crystal, case, theory, remark, result
monoclinic HfO2(001) between TaC(001) electrodes, O atom (bonded to 3 Hf at 2.02 to 2.38 Å and 1 Ta at 2.20 Å; 2.1 Å into the monoclinic HfO2(001) from the electrode's outer plane) in a stack, r²SCAN, one small model of the interface, Bader charge on O in the ground state -1.39 e; screening charge (electrons gained) on the core-hole atom in bands within roughly 1 eV of E_F -0.01
CH2NH2(ads) → CHNH2(ads) + H(ads) on the Mo(110) surface, -, rev-vdW-DF2, this method missed its lab check, energy barrier for the surface reaction from the adsorbed initial state 0.57 eV
the gas-phase dissociative ionization e⁻ + CF3NO → CF2NO⁺ (much stretched) + F + 2 e⁻, parent molecule: trifluoronitrosomethane, CCSD(T)//ωB97X-D3(BJ), a ground state's spin is unsure; DFT may falsely share the charge between the ion's pieces, 0 K thermochemical limit for the reaction 13.91 eV
N replacing O at the 180° (100) DW in tetragonal-phase BaTiO3, "with a and b clamped to SrTiO3, charge -1, defect at (0.5, 0.5, 0) of the non-polar parent's cell, one defect per 65 Å² of wall", r2SCAN+rVV10, "not checked against measurements; uncorrected for its images' field, which can attract the wall", "defect binding energy at the domain wall, where positive values favour binding 0.008 eV; absolute energy difference between the two domains 0.000 eV"
amorphous SiO2 with 4.1 OH per nm², "reaction O-H* + (O)2AlCl* → (O)3Al* + HCl (later ligand exchange; following O-H* + AlCl3 → O-AlCl2* + HCl and then O-H* + O-AlCl2* → (O)2AlCl* + HCl; the grafted Al is bonded to two O and one OH of the surface), 1.45 nm² cell", ωB97M-V//r2SCAN+rVV10 with a CCSD(T) cluster correction, r2SCAN+rVV10 missed its lab check on barriers; one patch of a glass that a learned potential made, "reaction barrier 1.06 eV; reverse activation energy from the adsorbed products 0.03 eV; max(E_j − E_i) over all states i and later states j of the reaction path, including the desorbed state 1.43 eV"
helium–tungsten neutral-atom pair in isolation, "lowest electronic state found, relative to the separate atoms", scalar-relativistic PBE0, "not checked against measurements; lacks spin-orbit coupling, which matters here", interaction energy ΔE_int at 1.2 Å 8.538 eV; interaction energy ΔE_int at 1.3 Å 5.511 eV; interaction energy ΔE_int at 1.4 Å 3.675 eV; interaction energy ΔE_int at 1.5 Å 2.591 eV; interaction energy ΔE_int at 1.6 Å 1.958 eV; interaction energy ΔE_int at 1.8 Å 1.034 eV
CCCCC* dissociation into CCCC* and C* on Ru(10-15), -, RPBE//rev-vdW-DF2, not checked against measurements, "surface reaction energy ΔE, each adsorbate in its own cell -0.58 eV"
the gas-phase reaction InH2(NEt2) → InH2(NHEt) + C2H4, -, ωB97M(2)//PBE0-D3(BJ), not checked against measurements, enthalpy of reaction at 298 K 75.7 kJ mol⁻¹